{"compound": "bare α-quartz SiO2(0001), closed by siloxane bridges", "method": "HSE06//r2SCAN+rVV10", "remark": "a thin slab's edges, which may be those of its other face", "conduction band minimum relative to the vacuum level [eV]": -1.98}
{"compound": "AlN(0001), with three F for every four top Al atoms", "method": "HSE06//r2SCAN+rVV10", "remark": "the slab has an unscreened polarization field; this level lies at the slab's back; a thin slab's edges, which may be those of its other face", "conduction band minimum relative to the vacuum level [eV]": -5.04}